Simulation summary

Calculations on HfIrNiSc (space group F-43m) with r2SCAN yield a ⟨V_Bader⟩(Sc) of 9.9 Å3, a ⟨V_Bader⟩(Hf) of 13.4 Å3, a ⟨V_Bader⟩(Ni) of 16.6 Å3 and a ⟨V_Bader⟩(Ir) of 26.0 Å3. With r2SCAN, we obtain for Ge2PdPtSr (space group I-4m2) a ⟨V_Bader⟩(Sr) of 18.1 Å3, a ⟨V_Bader⟩(Pd) of 20.2 Å3, a ⟨V_Bader⟩(Pt) of 23.8 Å3 and a ⟨V_Bader⟩(Ge) of 18.9 Å3. With r2SCAN, we obtain for InNTiZr (space group P-3m1) a ⟨V_Bader⟩(Zr) of 14.7 Å3, a ⟨V_Bader⟩(Ti) of 10.6 Å3, a ⟨V_Bader⟩(In) of 26.2 Å3 and a ⟨V_Bader⟩(N) of 12.3 Å3. With r2SCAN, we obtain for Pt4RuW (space group C2/m) a ⟨V_Bader⟩(W) of 12.7 Å3, a ⟨V_Bader⟩(Ru) of 13.5 Å3 and a ⟨V_Bader⟩(Pt) of 15.8 Å3. Calculations on BaN3V (space group P21/m) with r2SCAN yield a ⟨V_Bader⟩(Ba) of 24.2 Å3, a ⟨V_Bader⟩(V) of 8.5 Å3 and a ⟨V_Bader⟩(N) of 14.4 Å3. With r²SCAN+rVV10, we obtain for Br6CuI2Na (space group P-1) a ⟨V_Bader⟩(Na) of 10.1 Å3, a ⟨V_Bader⟩(Cu) of 12.7 Å3, a ⟨V_Bader⟩(I) of 39.6 Å3 and a ⟨V_Bader⟩(Br) of 34.8 Å3. Calculations on FrZnBP2O8 (space group P-1) with r2SCAN yield a ⟨V_Bader⟩(Fr) of 42.5 Å3, a ⟨V_Bader⟩(Zn) of 10.8 Å3, a ⟨V_Bader⟩(B) of 1.1 Å3, a ⟨V_Bader⟩(P) of 2.8 Å3 and a ⟨V_Bader⟩(O) of 16.3 Å3. Calculations on Sc2OSe2 (space group C2/m) with r2SCAN yield a ⟨V_Bader⟩(Sc) of 10.2 Å3, a ⟨V_Bader⟩(O) of 15.5 Å3 and a ⟨V_Bader⟩(Se) of 32.7 Å3. Calculations on CrNb2O6 (space group C2/c) with r²SCAN+U yield a ⟨V_Bader⟩(Cr) of 15.4 Å3, a ⟨V_Bader⟩(Nb) of 9.2 Å3 and a ⟨V_Bader⟩(O) of 14.0 Å3. Calculations on CoFeV2 (space group P4/mmm) with r2SCAN yield a ⟨V_Bader⟩(V) of 10.2 Å3, a ⟨V_Bader⟩(Fe) of 14.1 Å3 and a ⟨V_Bader⟩(Co) of 14.0 Å3. With r2SCAN, we obtain for La3RhPt (space group P21/m) a ⟨V_Bader⟩(La) of 27.0 Å3, a ⟨V_Bader⟩(Rh) of 29.9 Å3 and a ⟨V_Bader⟩(Pt) of 36.3 Å3. Calculations on K2O8PbSe2 (space group R-3m) with r2SCAN yield a ⟨V_Bader⟩(K) of 18.1 Å3, a ⟨V_Bader⟩(Pb) of 21.4 Å3, a ⟨V_Bader⟩(Se) of 8.1 Å3 and a ⟨V_Bader⟩(O) of 15.6 Å3.